Simulation summary

| crystal | space group | case | experiment | functional | result |
|---|---|---|---|---|---|
| Ti₄CrN₄ | #87 | (001)-plane biaxial strain: +3.6%, cell clamped out of plane | - | HISS | calculated E_gap 0.0 eV |
| Zr₃GeP | #8 | Cm configuration, 50% heteroatomic pairs | - | GGA-PBEsol | formation energy from the elements -0.9 eV per atom |
| Ta₃Co | #65 | at 8 gigapascals | - | PBEsol+DMFT | calculated E_gap 0.0 eV |
| sinoite (disilicon dinitride oxide) | - | applied [100]–[010] shear of +3.6% | unstrained Si2N2O (sinoite, Cmc21): refractive index = 1.74 (at 589 nm, least principal value) | HSE06+BSE | refractive index at 589 nm including excitonic effects 1.882 |